Calculated properties

formula & experimental value & method & lattice constant a [Å] & lattice constant c [Å] & density [g/cm³] \\
\hline
cyclohexaselenium (selenium) & a = 11.4 Å (rhombohedral, X-ray diffraction), density = 4.71 g/cm³ (rhombohedral Se6 (cyclohexaselenium), 293 K, X-ray density, X-ray diffraction) & HSE06+D3 & 11.29 & 4.834 & 4.425 \\